DFT results

Compound & System & Theory & Remark & Log10 of the uptake rate on Ru(0001) over that on H-terminated cristobalite (150 °C) & Log10 of the uptake rate on Ru(0001) over that on H-terminated cristobalite (250 °C) & Log10 of the uptake rate on Ru(0001) over that on H-terminated cristobalite (350 °C) \\
\hline
bare Ru(0001) versus α-cristobalite SiO2(101) with 4.9 Si-H per nm² & initial uptake of tricarbonyl(trimethylenemethane)ruthenium after the inhibitor aniline (100 Pa; a full layer wherever it stays), precursor at 10 Pa & transition-state theory on optB88-vdW//r2SCAN+rVV10 (no better than guessing on published processes) & r2SCAN+rVV10 missed its lab check on sticking probabilities; first steps on ideal surfaces, not a film's selectivity; this approach missed its lab check on selectivity; uptake on H-terminated cristobalite may be too high; uptake on Ru(0001) may be too high & 18.9 & 15.9 & 13.8 \\